Calculated properties

scalar-relativistic LDA run on an isolated pair of neutral Zn and Ba atoms, lowest electronic state found, head-on collision, by centre-of-mass energy (remark: not checked against measurements) finished: distance of closest approach r_0 at E = 1 eV = 2.466 Å, distance of closest approach r_0 at E = 3 eV = 2.108 Å, distance of closest approach r_0 at E = 10 eV = 1.737 Å, distance of closest approach r_0 at E = 30 eV = 1.433 Å, distance of closest approach r_0 at E = 100 eV = 1.125 Å, distance of closest approach r_0 at E = 300 eV = 0.884 Å
scalar-relativistic MP2 run on free pair of neutral iron and palladium atoms, energies in the center-of-mass system, collision at zero impact parameter, lowest state found (remark: not checked against measurements) finished: distance of closest approach r_0 at E = 100 eV = 1.027 Å, distance of closest approach r_0 at E = 300 eV = 0.810 Å, distance of closest approach r_0 at E = 1000 eV = 0.603 Å, distance of closest approach r_0 at E = 3000 eV = 0.4269 Å
scalar-relativistic Hartree-Fock run on free pair of neutral vanadium and yttrium atoms, energies in the center-of-mass system, collision at zero impact parameter, lowest state found (remark: not checked against measurements) finished: distance of closest approach r_0 at E = 3 eV = 2.037 Å, distance of closest approach r_0 at E = 10 eV = 1.643 Å, distance of closest approach r_0 at E = 30 eV = 1.343 Å, distance of closest approach r_0 at E = 100 eV = 1.049 Å, distance of closest approach r_0 at E = 300 eV = 0.811 Å, distance of closest approach r_0 at E = 1000 eV = 0.575 Å
scalar-relativistic r2SCAN run on free pair of neutral boron and cadmium atoms, energies in the center-of-mass system, collision at zero impact parameter, lowest state found (remark: not checked against measurements) finished: distance of closest approach r_0 at E = 1 eV = 1.772 Å, distance of closest approach r_0 at E = 3 eV = 1.596 Å, distance of closest approach r_0 at E = 10 eV = 1.334 Å, distance of closest approach r_0 at E = 30 eV = 1.074 Å, distance of closest approach r_0 at E = 100 eV = 0.812 Å, distance of closest approach r_0 at E = 300 eV = 0.605 Å
scalar-relativistic MP2 run on free pair of neutral calcium and arsenic atoms, energies in the center-of-mass system, collision at zero impact parameter, lowest state found (remark: not checked against measurements) finished: distance of closest approach r_0 at E = 1000 eV = 0.531 Å, distance of closest approach r_0 at E = 3000 eV = 0.3623 Å
scalar-relativistic ωB97M-V run on free pair of neutral silicon and cesium atoms, energies in the center-of-mass system, collision at zero impact parameter, lowest state found (remark: not checked against measurements) finished: distance of closest approach r_0 at E = 1 eV = 2.241 Å, distance of closest approach r_0 at E = 3 eV = 2.033 Å, distance of closest approach r_0 at E = 10 eV = 1.741 Å, distance of closest approach r_0 at E = 30 eV = 1.454 Å, distance of closest approach r_0 at E = 100 eV = 1.119 Å, distance of closest approach r_0 at E = 300 eV = 0.819 Å
scalar-relativistic CCSD(T) run on free pair of neutral titanium and selenium atoms, energies in the center-of-mass system, collision at zero impact parameter, lowest state found (remark: not checked against measurements) finished: distance of closest approach r_0 at E = 1 eV = 1.717 Å, distance of closest approach r_0 at E = 3 eV = 1.653 Å, distance of closest approach r_0 at E = 10 eV = 1.508 Å, distance of closest approach r_0 at E = 30 eV = 1.304 Å, distance of closest approach r_0 at E = 300 eV = 0.783 Å, distance of closest approach r_0 at E = 1000 eV = 0.540 Å
scalar-relativistic MP2 run on free pair of neutral aluminum and iridium atoms, energies in the center-of-mass system, collision at zero impact parameter, lowest state found (remark: not checked against measurements; lacks spin-orbit coupling, which matters here) finished: distance of closest approach r_0 at E = 1 eV = 1.684 Å, distance of closest approach r_0 at E = 3 eV = 1.619 Å, distance of closest approach r_0 at E = 10 eV = 1.472 Å, distance of closest approach r_0 at E = 30 eV = 1.278 Å, distance of closest approach r_0 at E = 100 eV = 1.026 Å
scalar-relativistic CCSD(T) run on free pair of neutral tellurium and mercury atoms, energies in the center-of-mass system, collision at zero impact parameter, lowest state found (remark: not checked against measurements) finished: distance of closest approach r_0 at E = 1 eV = 2.206 Å, distance of closest approach r_0 at E = 3 eV = 2.039 Å, distance of closest approach r_0 at E = 10 eV = 1.806 Å, distance of closest approach r_0 at E = 30 eV = 1.563 Å, distance of closest approach r_0 at E = 100 eV = 1.286 Å, distance of closest approach r_0 at E = 300 eV = 1.039 Å
scalar-relativistic Hartree-Fock run on free pair of neutral lithium and bromine atoms, energies in the center-of-mass system, collision at zero impact parameter, lowest state found (remark: not checked against measurements) finished: distance of closest approach r_0 at E = 1000 eV = 0.2851 Å, distance of closest approach r_0 at E = 3000 eV = 0.1679 Å
scalar-relativistic PBE0 run on an isolated pair of neutral Sn and Xe atoms, lowest electronic state found, head-on collision, by centre-of-mass energy (remark: not checked against measurements) finished: distance of closest approach r_0 at E = 1 eV = 2.537 Å, distance of closest approach r_0 at E = 3 eV = 2.275 Å, distance of closest approach r_0 at E = 10 eV = 1.949 Å, distance of closest approach r_0 at E = 30 eV = 1.632 Å, distance of closest approach r_0 at E = 100 eV = 1.288 Å, distance of closest approach r_0 at E = 300 eV = 1.013 Å
scalar-relativistic Hartree-Fock run on free pair of neutral phosphorus and vanadium atoms, energies in the center-of-mass system, collision at zero impact parameter, lowest state found (remark: not checked against measurements) finished: distance of closest approach r_0 at E = 1000 eV = 0.4513 Å, distance of closest approach r_0 at E = 3000 eV = 0.2957 Å
scalar-relativistic MP2 run on free pair of neutral lithium and argon atoms, energies in the center-of-mass system, collision at zero impact parameter, lowest state found (remark: not checked against measurements) finished: distance of closest approach r_0 at E = 1 eV = 1.824 Å, distance of closest approach r_0 at E = 3 eV = 1.543 Å, distance of closest approach r_0 at E = 10 eV = 1.246 Å, distance of closest approach r_0 at E = 30 eV = 0.961 Å, distance of closest approach r_0 at E = 100 eV = 0.625 Å, distance of closest approach r_0 at E = 300 eV = 0.4128 Å
scalar-relativistic MP2 run on free pair of neutral germanium and technetium atoms, energies in the center-of-mass system, collision at zero impact parameter, lowest state found (remark: not checked against measurements) finished: distance of closest approach r_0 at E = 1 eV = 1.756 Å, distance of closest approach r_0 at E = 3 eV = 1.687 Å, distance of closest approach r_0 at E = 10 eV = 1.546 Å, distance of closest approach r_0 at E = 30 eV = 1.345 Å, distance of closest approach r_0 at E = 100 eV = 1.089 Å, distance of closest approach r_0 at E = 300 eV = 0.848 Å
scalar-relativistic MP2 run on free pair of neutral helium and lead atoms, energies in the center-of-mass system, collision at zero impact parameter, lowest state found (remark: not checked against measurements; lacks spin-orbit coupling, which matters here) finished: distance of closest approach r_0 at E = 1 eV = 1.832 Å, distance of closest approach r_0 at E = 3 eV = 1.552 Å, distance of closest approach r_0 at E = 10 eV = 1.248 Å, distance of closest approach r_0 at E = 30 eV = 0.983 Å, distance of closest approach r_0 at E = 100 eV = 0.709 Å
scalar-relativistic CCSD(T) run on free pair of neutral oxygen and yttrium atoms, energies in the center-of-mass system, collision at zero impact parameter, lowest state found (remark: not checked against measurements) finished: distance of closest approach r_0 at E = 1000 eV = 0.4304 Å
scalar-relativistic PBE0 run on an isolated pair of neutral In and Pb atoms, lowest electronic state found, head-on collision, by centre-of-mass energy (remark: not checked against measurements; lacks spin-orbit coupling, which matters here) finished: distance of closest approach r_0 at E = 1 eV = 2.176 Å, distance of closest approach r_0 at E = 3 eV = 2.043 Å, distance of closest approach r_0 at E = 10 eV = 1.814 Å, distance of closest approach r_0 at E = 30 eV = 1.566 Å, distance of closest approach r_0 at E = 100 eV = 1.286 Å
scalar-relativistic PBE0 run on free pair of neutral gallium and germanium atoms, energies in the center-of-mass system, collision at zero impact parameter, lowest state found (remark: not checked against measurements) finished: distance of closest approach r_0 at E = 1000 eV = 0.575 Å, distance of closest approach r_0 at E = 3000 eV = 0.4002 Å
scalar-relativistic MP2 run on free pair of neutral scandium and rubidium atoms, energies in the center-of-mass system, collision at zero impact parameter, lowest state found (remark: not checked against measurements) finished: distance of closest approach r_0 at E = 1 eV = 2.751 Å, distance of closest approach r_0 at E = 3 eV = 2.146 Å, distance of closest approach r_0 at E = 10 eV = 1.746 Å, distance of closest approach r_0 at E = 30 eV = 1.418 Å, distance of closest approach r_0 at E = 100 eV = 1.083 Å, distance of closest approach r_0 at E = 300 eV = 0.814 Å
scalar-relativistic CCSD(T) run on free pair of neutral mercury and bismuth atoms, energies in the center-of-mass system, collision at zero impact parameter, lowest state found (remark: not checked against measurements; lacks spin-orbit coupling, which matters here) finished: distance of closest approach r_0 at E = 1 eV = 2.477 Å, distance of closest approach r_0 at E = 3 eV = 2.179 Å, distance of closest approach r_0 at E = 10 eV = 1.889 Å, distance of closest approach r_0 at E = 30 eV = 1.626 Å, distance of closest approach r_0 at E = 100 eV = 1.341 Å
scalar-relativistic r2SCAN run on free pair of neutral magnesium and iron atoms, energies in the center-of-mass system, collision at zero impact parameter, lowest state found (remark: not checked against measurements) finished: distance of closest approach r_0 at E = 1 eV = 1.893 Å, distance of closest approach r_0 at E = 3 eV = 1.701 Å, distance of closest approach r_0 at E = 10 eV = 1.405 Å, distance of closest approach r_0 at E = 30 eV = 1.137 Å, distance of closest approach r_0 at E = 100 eV = 0.877 Å, distance of closest approach r_0 at E = 300 eV = 0.638 Å
scalar-relativistic Hartree-Fock run on free pair of neutral helium and chlorine atoms, energies in the center-of-mass system, collision at zero impact parameter, lowest state found (remark: not checked against measurements) finished: distance of closest approach r_0 at E = 1 eV = 1.790 Å, distance of closest approach r_0 at E = 3 eV = 1.459 Å, distance of closest approach r_0 at E = 10 eV = 1.077 Å, distance of closest approach r_0 at E = 30 eV = 0.766 Å, distance of closest approach r_0 at E = 100 eV = 0.533 Å, distance of closest approach r_0 at E = 300 eV = 0.3505 Å
scalar-relativistic CCSD(T) run on an isolated pair of neutral Ne and Zn atoms, lowest electronic state found, head-on collision, by centre-of-mass energy (remark: not checked against measurements) finished: distance of closest approach r_0 at E = 1000 eV = 0.4181 Å, distance of closest approach r_0 at E = 3000 eV = 0.2742 Å
scalar-relativistic ωB97M-V run on free pair of neutral argon and tin atoms, energies in the center-of-mass system, collision at zero impact parameter, lowest state found (remark: not checked against measurements) finished: distance of closest approach r_0 at E = 1000 eV = 0.592 Å, distance of closest approach r_0 at E = 3000 eV = 0.3993 Å
scalar-relativistic LDA run on free pair of neutral sulfur and cesium atoms, energies in the center-of-mass system, collision at zero impact parameter, lowest state found (remark: not checked against measurements) finished: distance of closest approach r_0 at E = 1 eV = 1.959 Å, distance of closest approach r_0 at E = 3 eV = 1.863 Å, distance of closest approach r_0 at E = 10 eV = 1.667 Å, distance of closest approach r_0 at E = 30 eV = 1.426 Å, distance of closest approach r_0 at E = 100 eV = 1.133 Å, distance of closest approach r_0 at E = 300 eV = 0.842 Å
scalar-relativistic LDA run on free pair of neutral calcium and gallium atoms, energies in the center-of-mass system, collision at zero impact parameter, lowest state found (remark: not checked against measurements) finished: distance of closest approach r_0 at E = 1000 eV = 0.520 Å, distance of closest approach r_0 at E = 3000 eV = 0.3522 Å
scalar-relativistic r2SCAN run on free pair of neutral magnesium and osmium atoms, energies in the center-of-mass system, collision at zero impact parameter, lowest state found (remark: not checked against measurements; lacks spin-orbit coupling, which matters here) finished: distance of closest approach r_0 at E = 1 eV = 1.939 Å, distance of closest approach r_0 at E = 3 eV = 1.806 Å, distance of closest approach r_0 at E = 10 eV = 1.551 Å, distance of closest approach r_0 at E = 30 eV = 1.289 Å, distance of closest approach r_0 at E = 100 eV = 1.014 Å
scalar-relativistic MP2 run on free pair of neutral tin and iridium atoms, energies in the center-of-mass system, collision at zero impact parameter, lowest state found (remark: not checked against measurements; lacks spin-orbit coupling, which matters here) finished: distance of closest approach r_0 at E = 1 eV = 1.891 Å, distance of closest approach r_0 at E = 3 eV = 1.832 Å, distance of closest approach r_0 at E = 10 eV = 1.693 Å, distance of closest approach r_0 at E = 30 eV = 1.503 Å, distance of closest approach r_0 at E = 100 eV = 1.251 Å, distance of closest approach r_0 at E = 300 eV = 1.003 Å
scalar-relativistic LDA run on free pair of neutral gallium and krypton atoms, energies in the center-of-mass system, collision at zero impact parameter, lowest state found (remark: not checked against measurements) finished: distance of closest approach r_0 at E = 1000 eV = 0.602 Å, distance of closest approach r_0 at E = 3000 eV = 0.4181 Å
scalar-relativistic ωB97M-V run on free pair of neutral iron and indium atoms, energies in the center-of-mass system, collision at zero impact parameter, lowest state found (remark: not checked against measurements) finished: distance of closest approach r_0 at E = 1000 eV = 0.611 Å, distance of closest approach r_0 at E = 3000 eV = 0.4364 Å
scalar-relativistic LDA run on free pair of neutral arsenic and bromine atoms, energies in the center-of-mass system, collision at zero impact parameter, lowest state found (remark: not checked against measurements) finished: distance of closest approach r_0 at E = 1 eV = 1.744 Å, distance of closest approach r_0 at E = 3 eV = 1.679 Å, distance of closest approach r_0 at E = 10 eV = 1.536 Å, distance of closest approach r_0 at E = 30 eV = 1.335 Å, distance of closest approach r_0 at E = 100 eV = 1.064 Å, distance of closest approach r_0 at E = 300 eV = 0.822 Å
scalar-relativistic LDA run on free pair of neutral carbon and indium atoms, energies in the center-of-mass system, collision at zero impact parameter, lowest state found (remark: not checked against measurements) finished: distance of closest approach r_0 at E = 1 eV = 1.535 Å, distance of closest approach r_0 at E = 3 eV = 1.458 Å, distance of closest approach r_0 at E = 10 eV = 1.299 Å, distance of closest approach r_0 at E = 30 eV = 1.090 Å, distance of closest approach r_0 at E = 100 eV = 0.836 Å, distance of closest approach r_0 at E = 300 eV = 0.628 Å